Calculated properties

Crystal	Symmetry	Theory	Formation energy per atom [eV per atom]
KNb3O8	Cmcm	PBE+D3	-2.6